When the reaction SiH3Cl(g) → SiH2Cl* + H* (dissociative adsorption) at the two atoms of one dimer (bare Ge and bare Ge) on otherwise hydrogen-terminated Ge(001) 2x1 surface (surface supercell of 2.56 nm²) is calculated with r2SCAN+rVV10, the zero-point correction to the activation barrier (from the adsorbed state) is -0.06 eV, the zero-point correction to the transition-state energy (relative to the separated reactants) is -0.03 eV, the zero-point correction to the adsorption energy before reaction is 0.02 eV and the zero-point correction to the reaction energy (from the separated reactants to the product) is 0.02 eV.
When the nitrogen vacancy neighboring substitutional fluorine on the oxygen site in sinoite (Si2N2O) (charge +1, spin 1/2, about C1 symmetry, nucleus: F with 1 Si at 1.66 Å, part of the defect, 3.23 Å from the atom with the most spin) is calculated with PBEsol on HSE06 geometries (remark: this charge is never the stable one; in a test radical the isotropic part was over 25% off the all-electron value), the isotropic ¹⁹F hyperfine coupling a is 119 MHz and the axial ¹⁹F hyperfine coupling b (A∥ = a + 2b) is 16.4 MHz.
When Sb on B's site in zinc-blende BP (space group F-43m) (charge +1, 1 unpaired electron, no free-carrier scattering, 1e20 defects/cm³) is calculated with r2SCAN + T-matrix and Boltzmann transport (remark: this method missed its lab check on dopants that give free carriers; leaves out scattering by the defect's spin or reorientation), the reduction of the lattice thermal conductivity at 300 K is 72 % and the added thermal resistivity at 300 K is 5.5 m K/kW.
We ran BEEF-vdW on rev-vdW-DF2 geometries on an ordered monolayer of the thiol C12H23F3S (R-SH → RS* + H*, R = 12,12,12-trifluorododecyl, H* on a surface anion) on bare monoclinic HfO2(001) (2.53 molecules per nm², 2 per cell) (remark: not checked against measurements; includes a rearrangement of the surface) and found that its reaction energy per molecule (from the uncoated surface and the gas, negative if favourable) is -1.91 eV.
When Al4Ba7Ge9 (space group Fmm2, No. 42) (r2SCAN cell and atomic positions, with b > a > c) is calculated with PBEsol, the mean Fermi velocity is 3.07 ×10⁵ m/s.
When a free-standing (-101) slab of monoclinic (P21/c) Hf0.5Zr0.5O2 with 12 cation layers (layered order with Hf and Zr each on every other plane, no surface passivation) is calculated with r2SCAN+rVV10 (remark: not checked against measurements), the surface stress along the cell's 5.21 Å edge (positive if tensile) is -2.37 N/m, the surface stress perpendicular to the cell's 5.21 Å edge (positive if tensile) is 4.92 N/m and the magnitude of the shear surface stress along the cell's 5.21 Å edge is 0.02 N/m.
When the reaction O-H* + RuCp2 → O-Ru(C5H5)* + CpH (RuCp2 = bis(cyclopentadienyl)ruthenium) at a full inhibitor layer of bis(dimethylamino)dimethylsilane (bound by SiMe2(NMe2)2 + H* → SiC4H12N* + C2H7N; 0.7 per nm²) on methylated amorphous SiO2 (a model of SiOCH), with 2.8 Si-CH3 and 1.4 OH per nm² (1.45 nm² cell, gas at 10 Pa) is calculated with transition-state theory on r2SCAN+rVV10 (remark: not checked against measurements; one patch of a glass that a learned potential made; the slab may have a lower form; with estimated vibrations), the log10 of the net rate per site in s⁻¹, ignoring competing reactions (150 °C) is -26.2, the log10 of the net rate per site in s⁻¹, ignoring competing reactions (250 °C) is -20.3 and the log10 of the net rate per site in s⁻¹, ignoring competing reactions (350 °C) is -16.3.
We ran LDA on wurtzite GaN with Mg on 16.7% of the cation sites and Ti on 16.7% of the cation sites ((0001) film at -2% biaxial strain, one quasi-random Ga32Mg8Ti8N48 cell, single domain) (remark: not checked against measurements) and found that its piezoelectric constant e33 is 0.80 C/m², its piezoelectric constant e31 is -0.62 C/m², its piezoelectric constant e15 is -0.37 C/m² and its piezoelectric constant e31,f of a clamped film is -0.91 C/m².
We ran PBEsol on the band of the rock of SiH3 bonded to Si (2 modes per cell) at the reacting site after the step Si2H6(g) → Si2H5* + H* (at two bonded surface atoms (bare Si and bare Si)) on otherwise H-covered Si(110) (1.3 nm² cell) (remark: the product may have lower forms) and found that its harmonic wavenumber (intensity-weighted mean) is 480 cm-1.
When CH3CCH adsorbed on Si-terminated IrSi(011) (axes b < a < c) is calculated with rev-vdW-DF2, the shortest bond from adsorbate C to surface Si is 1.88 Å, the shortest bond from adsorbate C to surface Ir is 2.25 Å, the C-H bond length within the adsorbate is 1.10 Å and the longest C-C bond length within the adsorbate is 1.51 Å.
We ran transition-state theory on r2SCAN+rVV10 on the reaction C4H9S* + H2O → BuSH + OH* at a full inhibitor layer of butanethiol (bound by BuSH → C4H9S* + ½ H2; 5.9 per nm²) on clean Mo(110) surface (surface cell area 1.54 nm², p = 10 Pa) (remark: this method missed its lab check on layers' densities and losses) and found that its Arrhenius activation energy of desorption of the gaseous product (250 °C) is 1.28 eV, its log10 of the prefactor of desorption of the gaseous product in s⁻¹ (250 °C) is 19.4 and its log10 of the rate constant of desorption of the gaseous product in s⁻¹ (250 °C) is 7.1.
When a bilayer of α-In2Se3 (fourfold side down) on α-In2Se3 (fourfold side up) in AcBbA AbBcA stacking (2 GPa pressure applied perpendicular to the layers, first letter is the lowest site, anion sites in capitals) is calculated with HSE06-D3(BJ) on r2SCAN+rVV10 geometries (remark: not checked against measurements; a layer's own planes slip at some shifts, so it may keep its form only by symmetry; sensitive to the layer spacing, which this method didn't relax), the energy (enthalpy) relative to AcBbA BcCaB stacking is 277.78 meV per unit cell.
When SiBr4 on the bare iridium (111) surface (molecular adsorption, coverage 0.98 nm⁻²) is calculated with rev-vdW-DF2 (remark: at best metastable, as a reacted form is lower in r2SCAN+rVV10), the shortest bond from adsorbate Si to surface Ir is 2.37 Å.
When an O atom (bonded to 3 In and 1 Zn at 2.04 to 2.15 Å) in amorphous oxide of In and Zn in the atomic ratio 1:1 (defect-free, melt-quenched sample 1) is calculated with r2SCAN (remark: such values missed their lab check; a learned potential made the glass), the quadrupole coupling C_Q of ¹⁷O is 1.02 MHz and the field-gradient asymmetry η is 0.79.
We ran r2SCAN-D4//PBE0-D3(BJ) on the gas-phase reaction SbH2(NCO) → SbH2 + NCO (remark: not checked against measurements) and found that its bond dissociation enthalpy at 298 K is 298.8 kJ/mol.
When the gas-phase dissociation Si(OH)(OEt)2⁺ → Si(OEt)2 + OH⁺ is calculated with ωB97M-V//ωB97X-D3(BJ) (remark: not checked against measurements), the dissociation energy at 0 K is 10.24 eV.